Formula	Space group	System	Method	Remark	Result
RuNiSi4	R-3m, #166	-	MACE-MPA-0 (machine-learned potential)	-	volume 14.4 Å³/atom
NiAuSn2(11-20) surface	P-3m1, #164	10.4 Å thick	DFT (PBEsol)	-	density of states within about 0.2 eV of the Fermi level 0.608 states/eV per atom
CsKPb2Br6	Amm2, #38	-	LAK	doubtful: it includes the strain energy of another functional's geometry	energy of mixing from CsPbBr3 and KPbBr3 in the Amm2 structure 3.899 meV/atom
NbW2MoS8	P-6m2	As substituting for S (site 1 of 4), 1 in 24	PBE+D3(BJ)	doubtful	density of states within about 0.4 eV of the Fermi level 0.279 states/eV per atom